Simulation summary

| Crystal | Symmetry | Theory | Result |
|---|---|---|---|
| MoSnIn₂O₈ | Cmmm | PET-MAD-S 1.6 (machine-learned potential) | Voigt–Reuss–Hill shear modulus 79.43 GPa; Hill Young's modulus EH 208.1 GPa; Poisson's ratio (Voigt–Reuss–Hill average) 0.310; longitudinal wave speed cL in a polycrystal 6.692 km/s; polycrystalline shear wave velocity 3.513 km/s; Debye temperature from elastic constants 506.6 K |
| Ca2Rh2Sb | C2/c | PET-OMat-S (machine-learned potential) | Voigt–Reuss–Hill shear modulus 29.89 GPa; Hill Young's modulus EH 78.55 GPa; Poisson's ratio (Voigt–Reuss–Hill average) 0.314; longitudinal wave speed cL in a polycrystal 4.279 km/s; polycrystalline shear wave velocity 2.227 km/s; Debye temperature from elastic constants 262.9 K |
| Al₄GaFe₇ | P-3m1 | PET-OMat-S (machine-learned potential) | Voigt–Reuss–Hill shear modulus 58.75 GPa; Hill Young's modulus EH 151.4 GPa; elastic stiffness c11 242.4 GPa; elastic stiffness c12 69.22 GPa; elastic stiffness c13 44.73 GPa; elastic stiffness c33 271.6 GPa |
| YLa₄Se₅ | I4/m | SevenNet-l3i5 (machine-learned potential) | Voigt–Reuss–Hill shear modulus 28.18 GPa; Hill Young's modulus EH 75.01 GPa; elastic stiffness c11 156.3 GPa; elastic stiffness c12 44.94 GPa; elastic stiffness c13 20.64 GPa; elastic stiffness c33 179.9 GPa |